r2SCAN predicts that B4Os5Sc2 (space group No. 55) has a mean atomic volume of 12 A^3/atom.
r2SCAN+rVV10 predicts that FeI4Y4 (space group No. 72) has a mean atomic volume of 35 A^3/atom.
r2SCAN predicts that F6OSr2Te (space group No. 9) has a mean atomic volume of 16 A^3/atom.
r2SCAN gives Al3Ga2GeTi2 (space group No. 99) a mean atomic volume of 15 A^3/atom.